{"compound": "W2Nb2C3", "space_group": "C2/m", "system": "on the lattice of Ta2Nb2C3", "method": "r²SCAN", "average nearest-neighbor distance [angstrom]": 2.153, "⟨d⟩ from the W site to its 5 NNs [angstrom]": 2.200}
{"compound": "AlInZrLu", "space_group": "P4mm", "system": "on the lattice of HfZrInAl", "method": "r²SCAN", "average nearest-neighbor distance [angstrom]": 2.975, "⟨d⟩ from the Lu site to its 12 NNs [angstrom]": 3.084}
{"compound": "C14H12O8S4", "space_group": "P-1", "system": "+3.6% uniaxial strain along [100], other dimensions held", "method": "r²SCAN+D3(BJ)", "average nearest-neighbor distance [angstrom]": 1.250, "min. H–1NN distance [angstrom]": 1.086, "longest H–X distance (X = first-shell neighbor) [angstrom]": 1.090}
{"compound": "Al2Hf2C3", "space_group": "C2/m", "system": "on the lattice of Hf2V2C3", "method": "r²SCAN", "average nearest-neighbor distance [angstrom]": 2.073, "⟨d⟩ from the Al site to its 4 NNs [angstrom]": 2.043}
{"compound": "Ti2YLiO6", "space_group": "R3", "system": "+1% uniaxial strain along [11-20], other dimensions held", "method": "HSE", "average nearest-neighbor distance [angstrom]": 1.925, "min. Y–1NN distance [angstrom]": 2.225, "longest Y–X distance (X = first-shell neighbor) [angstrom]": 2.370}
{"compound": "TaMo3S8", "space_group": "Imm2", "system": "on the lattice of TaMo3Se8", "method": "r²SCAN+rVV10", "average nearest-neighbor distance [angstrom]": 2.452, "⟨d⟩ from the S site to its 3 NNs [angstrom]": 2.457}
{"compound": "W2SrO6", "space_group": "P-31m", "system": "on the lattice of CaW2O6", "method": "r²SCAN", "average nearest-neighbor distance [angstrom]": 2.012, "⟨d⟩ from the Sr site to its 6 NNs [angstrom]": 2.395}
{"compound": "ordered SnSe0.75Te0.25", "space_group": "Pm", "system": "on the lattice of Ge4Se3Te", "method": "rev-vdW-DF2", "average nearest-neighbor distance [angstrom]": 2.762, "⟨d⟩ from the Sn site to its 3 NNs [angstrom]": 2.807}